DFT results

La$_{12}$Ga$_{5}$Sn [#71] / r²SCAN / ρλ along the worst axis 70.6 ×10⁻¹⁶ Ω m²